## Ga₂Al₂PSb₃ in P4̄m2, #115, neutral Sb vacancy defect (Vac_Sb) (next to 2 Al and 2 Ga), 32 atoms/cell
PBE results
computed energy of the lowest unoccupied state relative to the highest occupied state: 0.000 eV